| compound | space group | functional | remark | result |
|---|---|---|---|---|
| Al₂Ge | #194 | PET-OMAD-S (machine-learned potential) | doubtful: it includes the strain energy of another functional's geometry | formation energy from the elements 0.22 eV atom⁻¹ |
| Al₆Sc₂Y | #191 | HSE06 hybrid DFT | - | volume 19.2 Å^3/atom |
| ZnAuPtSr | #160 | HSE06 hybrid DFT | - | lowest optical-branch frequency at the BZ center (negative for an imaginary mode) 80.05 cm⁻¹ |
| ordered Au₅Sn₀.₅Ge₀.₅ | #2 | r2SCAN meta-GGA | - | formation energy from the elements 0.05 eV atom⁻¹ |